DFT results

the aqueous equilibrium [Cr(H2O)6]³⁺ + C3H4N2 ⇌ [Cr(C3H4N2)(H2O)5]³⁺ + H2O, ligand, in any protonation state: pyrazole by r²SCAN-D4/SMD//B3LYP-D4 with no outer waters (remark: the same calculation in ωB97M-V/SMD missed its lab check; the method's mean absolute error on like measurements is 8.8 log units) → log10 of the binding constant at 25 °C 4.2
gas-phase reaction MgCp(NH2) → MgCp + NH2 by PBE0-D3(BJ) → Mg-N distance to the leaving ligand in the reactant 1.889 Å, total Wiberg-Mayer bond order to the leaving ligand 0.47, relaxed force constant of the bond that breaks 269 N/m, Bader charge on the leaving ligand in the reactant -0.85 e, electronic dissociation energy to unrelaxed fragments 343 kJ/mol
gas-phase dissociative ionization e⁻ + Si(O)MeF → Si(O)Me⁺ + F + 2 e⁻ by B2GP-PLYP-D3(BJ)//ωB97X-D3(BJ) (remark: not checked against measurements) → thermochemical threshold energy at 0 K 14.47 eV
oxygen vacancy in TiN(001)/amorphous Al2O3/TiN(001) capacitor stack with 5.2 nm⁻² of additional oxygen, 1.9 Å from the electrode's outer plane at interface 1, at a site bonded to 2 Al + 1 Ti, 8.6×10¹³ per cm² by HSE06 hybrid DFT (remark: one site in one model; includes a wider rearrangement of the stack; not checked against measurements) → formation energy at the electrode's Fermi level (against O2 molecules) 5.57 eV, scavenging energy to move this site's O into the electrode (negative if favourable) (between the electrode's inner atoms) 7.31 eV, scavenging energy to move this site's O into the electrode (negative if favourable) (in a vacancy of N that the electrode already has) 1.11 eV, energy to move this site's O to the nearer interface (negative if favourable) 3.57 eV